First-principles data

## HCl-covered Si(111):H (one H atop each top-layer Si atom, 2.6 adsorbed HCl per nm²), reaction HCl(g) → HCl(surface, split or whole), periodic surface cell, 1.15 nm² in area
(RPA+rSE)@PBEsol//r²SCAN+rVV10 results
remark: r2SCAN+rVV10 missed its lab check on metals; a rebuilt layer, which a real surface needn't reach
mean reaction energy (from zero up to this coverage): -0.69 eV

## V_Ge near the GeO2/Ge(001) interface, interface 1, 7.9 Å deep in Ge, site with Ge coordination number 4, μ_e at the VBM of Ge, Ge as the atomic reservoir
r2SCAN results
remark: one site in one model; not checked against measurements
formation energy (charge 0): 2.87 eV

## HF adsorbed on Si-terminated tetragonal WSi2(112) precovered with 16.9 F per nm², 1.24 nm² cell
r²SCAN+rVV10//rev-vdW-DF2 results
remark: the same calculation in rev-vdW-DF2 missed its lab check on clean surfaces; the surface itself rearranges; the layer has a lower arrangement that the search missed; may include a further rebuilding of the surface
adsorption energy (negative if bound): -0.28 eV
change in adsorption energy from the clean surface (positive if weaker): 0.03 eV

## As dangling bond (backed by two Ga and one In) with added OH near the interface of Al2O3 on In0.5Ga0.5As(110), 0.6 Å into the In0.5Ga0.5As from interface 1, its upper (110) face against Al2O3
HSE06 results
remark: one site in one model; the passivant also bonds to other atoms
net spin moment (charge state 0): 0.00 μB

## CH3OH adsorbed on Mo(110) precovered with 8.0 O per nm², 1.12 nm² cell
optB88-vdW//rev-vdW-DF2 results
remark: the same calculation in rev-vdW-DF2 missed its lab check on clean surfaces
adsorption energy (negative if bound): -0.98 eV
change in adsorption energy from the clean surface (positive if weaker): -0.11 eV

## the reaction TaF5* → TaF4* + F* on Si-terminated TaSi2(10-12) precovered with 6.5 I per nm², 1.53 nm² cell
r²SCAN+rVV10//rev-vdW-DF2 results
remark: the same calculation in rev-vdW-DF2 missed its lab check on clean surfaces' barriers; the surface itself rearranges; an adsorbed state may be short-lived; the search may have missed a lower arrangement of the layer
activation barrier from the adsorbed reactant: 1.64 eV

## initially bare Pd(111), after adsorbing 11.4 Cl per nm², removal of one surface atom as PdCl2(g), 0.79 nm² cell
RPBE//r²SCAN+rVV10 results
remark: not checked against measurements; a rebuilt layer, which a real surface needn't reach; an upper bound; its electronic state is in doubt; r2SCAN+rVV10's magnetism here may be an artefact
removal energy (at the easiest site found, with any ligands taken from the surface): 1.45 eV

## gas-phase dissociative ionization e⁻ + Ti(NHMe)(NMe2)3 → Ti(NHMe)(NMe2)2⁺ + NMe2 + 2 e⁻
ωB97M-V//ωB97X-D3(BJ) results
remark: not checked against measurements
thermochemical threshold energy at 0 K: 9.05 eV

## tetragonal (P42/nmc) HfO2 with N on 3.12% and H on 3.12% of the anion sites, fully relaxed Hf32O60N2H2 supercell
PBEsol results
remark: not checked against measurements
mean optical permittivity: 5.34

## hydroxylated anatase TiO2(001) surface (4.7 terminal OH/nm²), C atom (bonded to N and 2 C; C-N 1.35 Å, C-C 1.40 to 1.41 Å) of intact adsorbed benzotriazole, θ = 0.78 nm⁻²
r²SCAN ΔSCF on r²SCAN+rVV10 geometries results
remark: its lab check passed, but had no case like this; the real surface's full reconstruction is left out
core-level C 1s binding energy (from the vacuum level of the adsorbate-free surface, calibrated to one measured line): 291.72 eV

## clean AlAs(110) surface, reaction Si2H6(g) → SiH3* + SiH3* (dissociative adsorption; SiH3 goes to the Al atom and SiH3 to the As atom) at two bonded surface atoms (bare Al and bare As), simulation box cross-sectional area: 1.36 nm2
r²SCAN+rVV10 results
remark: this method missed its lab check on barriers
activation barrier (from the adsorbed state): 1.37 eV
transition-state energy (relative to the separated reactants): 0.59 eV
reverse barrier: 1.57 eV
overall barrier (largest rise from any state to a later one): 1.37 eV

## monoclinic ZrO2 (P21/c), Tc on Zr's site, charge -3, spin 1, about C1 symmetry, nucleus: Zr with 7 O at 2.05 to 2.29 Å, 3.19 Å from the atom with the most spin
HSE06 results
remark: hardly checked against measurements for such a metal; this charge is never the stable one; the ground state is unsure; the isotropic part lacks core polarization
axial ⁹¹Zr hyperfine coupling b (A∥ = a + 2b): 0.35 MHz

## magnesia, nearest-neighbor F_O–Ga_Mg pair, charge +1, spin 1/2, about C4v symmetry, nucleus: F with 5 Mg at 1.95 to 2.21 Å, part of the defect, 2.55 Å from the atom with the most spin
HSE06 results
remark: this charge is never the stable one; in a test radical the isotropic part was over 25% off the all-electron value
isotropic ¹⁹F hyperfine coupling a: 1023 MHz
axial ¹⁹F hyperfine coupling b (A∥ = a + 2b): 76.1 MHz

## gallium(III) nitride, point defect Ce_Ga, q = +1, without phonon-carrier scattering, orientational average
HSE06 (partly with r²SCAN force constants) + T-matrix and Boltzmann transport results
remark: the same calculation in r2SCAN missed its lab check on dopants that give free carriers; the defect's scattering is probably a little low
lattice thermal conductivity at 300 K (1e17 defects/cm³): 237 W/(m K)
lattice thermal conductivity at 300 K (1e18 defects/cm³): 226 W/(m K)
lattice thermal conductivity at 300 K (1e19 defects/cm³): 182 W/(m K)
lattice thermal conductivity at 300 K (1e20 defects/cm³): 92.6 W/(m K)
lattice thermal conductivity at 300 K (1e21 defects/cm³): 28.4 W/(m K)

## Ge(100)-(2×1), with one OH and one H on each dimer, and every OH on the same side of the row, surface O atom (bonded to H and Ge, and to Hf of the adsorbate; level with the adsorbate-free surface's top heavy atom; one of 2 alike) beside intact adsorbed HfCl4, coverage 0.78 per nm²
PBEsol ΔSCF on r²SCAN+rVV10 geometries results
remark: its lab check passed, but had no case like this; at best metastable, as a reacted form is lower
core-level O 1s binding energy (from the vacuum level of the adsorbate-free surface, calibrated to one measured line): 536.75 eV

## bare rutile SnO2(110), F atom (bonded to Sn of the surface) of reacted MoF6 (split into F5Mo (on O and Sn) and F (on Sn)), coverage 0.78 per nm²
r²SCAN on r²SCAN+rVV10 geometries results
remark: other products may be lower
Bader charge of F (ground state): -0.72 e
Bader charge of F (with the core hole, counting its charge): 0.02 e
adsorbate's gain of Bader electrons with the core hole (which overstates the charge transfer): 0.18

## the gas-phase dissociation AsMe2(tBu) → AsMe2 + tBu
ωB97M-V//ωB97X-D3(BJ) results
remark: not checked against measurements
bond dissociation energy at 0 K: 2.43 eV

## α-quartz silicon dioxide (No. 154), nearest-neighbor Mg_Si–Cu_i pair, charge -1, atom: Cu with 4 O at 1.98 to 2.53 Å, part of the defect
HSE06 ΔSCF on r²SCAN geometries results
remark: such values missed their lab check, which had only other elements
core-level Cu 2p binding-energy shift (relative to interstitial Cu at charge +1): -2.74 eV

## bare Ru(0001), C atom (bonded to H and 2 C, and to Ru of the surface; C-C 1.43 to 1.46 Å, C-surface Ru 2.22 Å) of intact adsorbed Ru(acac)3, coverage 0.63 per nm²
PBEsol ΔSCF on r²SCAN+rVV10 geometries results
remark: its lab check passed, but had no case like this; partly dissociated, with a bond stretched by over 18%
core-level C 1s binding energy (from the Fermi level, calibrated to one measured line): 284.11 eV

## post-reaction complex of the gas-phase protolysis ZrF4 + HBr → ZrBrF3 + HF, 2S+1 = 1
ωB97X-D3(BJ) results
entropy at 298 K and 1 bar relative to the separated reactants: -113.4 J/(mol K)
total Hirshfeld charge on the first reactant's atoms: -0.03 e

## Ni atom inserted into amorphous Y2Si2O7, charge state 0, ground-state site in each structural model, averaged over models
r2SCAN results
remark: this method missed its lab check; a learned potential made the glass
distance from Ni to its nearest atom: 1.88 Å

## bixbyite indium(III) oxide, nearest-neighbor Hf_In–N_O pair, defect charge 0, In site with CN = 6, host d(In–O) = 2.13–2.23 Å
r2SCAN results
remark: such values missed their lab check
initial-state O 1s binding-energy shift from the perfect crystal (one atom 3.4 Å from the defect's centre): -0.13 eV
initial-state O 1s binding-energy shift from the perfect crystal (one atom 3.6 Å from the defect's centre, the lower in value of 2 sorts there): -0.25 eV
initial-state O 1s binding-energy shift from the perfect crystal (one atom 3.6 Å from the defect's centre, the higher in value of 2 sorts there): -0.02 eV
initial-state O 1s binding-energy shift from the perfect crystal (one atom 4.4 Å from the defect's centre): -0.12 eV

## amorphous ternary oxide containing indium and zinc in a mole ratio of 1 to 5, O atom (bonded to 2 In and 3 Zn; 3.36 Å from the defect) at interstitial H (charge -1; as a hydroxyl; nearest metals Zn at 2.5 Å, Zn at 2.5 Å, Zn at 2.6 Å, Zn at 2.7 Å and In at 2.9 Å)
HSE06 on r²SCAN geometries results
remark: such values missed their lab check; a learned potential made the glass; it may ionize in a larger cell; metals trap two of the electrons, and in HSE06 such forms are almost never as stable as charge +1; includes a lasting rearrangement of the glass
quadrupole coupling C_Q of ¹⁷O: -1.74 MHz

## tetragonal hafnium orthosilicate (No. 141), nearest-neighbor N_O–V_O pair, charge +3, atom: Hf with 6 O at 2.02 to 2.31 Å and 1 N at 2.34 Å, 2.3 Å from the defect
HSE06 ΔSCF on r²SCAN geometries results
remark: such values missed their lab check, which had only other elements; the frozen core may make Hf's shifts 10 to 20% too large
core-level Hf 4f binding-energy shift (relative to the perfect crystal): 1.05 eV